First-principles data

The reaction Ru(cymene)(chd) → C16H21Ru* + H* (by C-H scission; Ru(cymene)(chd) = (1,3-cyclohexadiene)(p-cymene)ruthenium) at a full inhibitor layer of acetylacetone (enol) (bound by Hacac → C5H7O2* + ½ H2; 2.5 per nm²) on bare Ru(0001) surface (1.57 nm² cell) was studied in r2SCAN+rVV10 (remark: the inhibitors move aside, over an unknown barrier), where its Bader charge of the reacting Ru atom at the transition state equals 0.10 e, its Bader charge of the reacting C atom at the transition state equals -0.24 e and its Bader charge of the reacting H atom at the transition state equals -0.03 e.
Within r2SCAN+rVV10, the reaction Ru(tmm)(CO)3 → Ru(tmm)(CO)2* + CO* (Ru(tmm)(CO)3 = tricarbonyl(trimethylenemethane)ruthenium) on bare Mo(110) (1.12 nm² cell) is found to have a Bader charge of the reacting Ru atom at the transition state of 0.35 e and a Bader charge of the reacting C atom at the transition state of 0.17 e.
The reaction AcOH → OAc* + H* (by O-H scission; AcOH = acetic acid) on model Ru native oxide: disordered RuO2 overlayer on Ru(0001), 3.8 OH per nm² (1.57 nm² cell) was studied in r2SCAN+rVV10 (remark: one patch of a glass that a learned potential made; the saddle may be that of another motion), where its Bader charge of the reacting Ru atom at the transition state equals 1.25 e and its Bader charge of the reacting H atom at the transition state equals 0.64 e.
Within r2SCAN+rVV10, the reaction RuO4 → RuO3* + O* at a full inhibitor layer of pivalic acid (bound by tBuCOOH → C5H9O2* + ½ H2; 3.4 per nm²), less one molecule per cell, on bare Cu(111) surface (1.48 nm² cell) (remark: the inhibitors move aside, over an unknown barrier) is found to have a Bader charge of the reacting Ru atom at the transition state of 1.50 e and a Bader charge of the reacting O atom at the transition state of -1.02 e.